Simulation summary

[PET-MAD-S 1.6 (machine-learned potential)] ScAlB2N4 (space group P3m1): highest zone-centre vibration of the computed cell = 1173 cm⁻¹
[PET-OMAD-S (machine-learned potential)] WTeMo2O12 (space group Cm): highest zone-centre vibration of the computed cell = 1001 cm⁻¹
[PET-MAD-S 1.6 (machine-learned potential)] AlGaBiInSb4 (space group I-4): highest zone-centre vibration of the computed cell = 278.7 cm⁻¹
[PBE+D3(BJ)] Te5Se (space group C2): highest zone-centre vibration of the computed cell = 148.3 cm⁻¹, energy of mixing from Te and Se in the P3121 structure = -2.724 meV/atom
[PET-OMat-S+D3(BJ) (machine-learned potential)] Sn2GeSi2CN8 (space group Pm): highest zone-centre vibration of the computed cell = 1210 cm⁻¹
[PET-MAD-S 1.6 (machine-learned potential)] Si4GeC3 (space group P-43m): highest zone-centre vibration of the computed cell = 703.7 cm⁻¹, energy of mixing from SiC and SiGe in the F-43m structure = 417.4 meV/atom
[DFT-PBEsol] Cs2BrCl (space group P4/mmm): highest zone-centre vibration of the computed cell = 99.28 cm⁻¹, energy of mixing from CsBr and CsCl in the Pm-3m structure = 7.741 meV/atom
[MACE-MPA-0+D3(BJ) (machine-learned potential)] ordered BiSbS1.5Te1.5, 2D sheet: highest zone-centre vibration of the computed cell = 252.6 cm⁻¹
[DFT-PBE] ordered In0.25Ga0.75Sb (space group P-43m) (remark: doubtful): highest zone-centre vibration of the computed cell = 168.0 cm⁻¹
[MACE-MPA-0 (machine-learned potential)] Sn4Sr2PbBaO12 (space group P4/mmm): highest zone-centre vibration of the computed cell = 747.1 cm⁻¹
[PET-OMat-S (machine-learned potential)] ordered CoNiAs0.5P1.5 (space group Pmm2): highest zone-centre vibration of the computed cell = 366.3 cm⁻¹
[DFT-PBE] Si2GeO6 (space group C2): highest zone-centre vibration of the computed cell = 1084 cm⁻¹, energy of mixing from SiO2 and GeO2 in the P3221 structure = 11.41 meV/atom
[DFT-PBEsol] ordered Zr0.5Ti0.5SiO4 (space group Pm): highest zone-centre vibration of the computed cell = 1118 cm⁻¹
[optB88-vdW] zinc-blende tin carbide: highest zone-centre vibration of the computed cell = 597.4 cm⁻¹
[DFT-PBEsol] zinc-blende Si0.5Ge0.5: highest zone-centre vibration of the computed cell = 409.3 cm⁻¹
[r2SCAN+D3(BJ)] ordered K2Se2.5S0.5 (space group Cm): highest zone-centre vibration of the computed cell = 346.7 cm⁻¹, energy of mixing from K2S3 and K2Se3 in the Cmc21 structure = 17.00 meV/atom
[PET-MAD-S 1.6 (machine-learned potential)] CuAu-ordered In0.5Ga0.5Sb: highest zone-centre vibration of the computed cell = 203.6 cm⁻¹, energy of mixing from InSb and GaSb in the F-43m structure = 20.28 meV/atom
[DFT-PBE] ordered Si0.75Ge0.25O2 (space group C2): highest zone-centre vibration of the computed cell = 1156 cm⁻¹, energy of mixing from GeO2 and SiO2 in the P41212 structure = 7.309 meV/atom
[DFT (r2SCAN)] Mg3CdS4 (space group Pm-3m): highest zone-centre vibration of the computed cell = 297.3 cm⁻¹, energy of mixing from CdS and MgS in the Fm-3m structure = 26.64 meV/atom
[DFT-PBE] ordered Al0.75Ga0.25Te (space group I-42m): highest zone-centre vibration of the computed cell = 300.1 cm⁻¹
[DFT (LDA)] MgCdZn2Se3S (space group Cm) (remark: doubtful): highest zone-centre vibration of the computed cell = 317.9 cm⁻¹
[PET-OMat-S+D3(BJ) (machine-learned potential)] AlInGa2As4 (space group P-42m): highest zone-centre vibration of the computed cell = 348.9 cm⁻¹, energy of mixing from InGa3As4 and Al3InAs4 in the P-43m structure = 0.839 meV/atom
[DFT-PBEsol] ordered Li2TiSi0.5Ge0.5O5 (space group P-4m2): highest zone-centre vibration of the computed cell = 935.0 cm⁻¹, hole mass (harmonic mean over directions) = 1.518 m_e
[PET-OMat-S (machine-learned potential)] Au4Ga2Sn4BiSb (space group P-42m): highest zone-centre vibration of the computed cell = 150.9 cm⁻¹, energy of mixing from Au2GaSn2Sb and Au2GaSn2Bi in the P-4m2 structure = -0.033 meV/atom